First-principles data

Calculations on the V_Cd^{×} defect (site 3 of 5) in Cd5MgS4Te2 (Cm) (supercell size: 36 atoms) with PBEsol+D3(BJ) (remark: doubtful) yield a total magnetic moment per cell of 0.411 Bohr magnetons and a largest local spin magnetic moment μ_spin of 0.139 Bohr magnetons.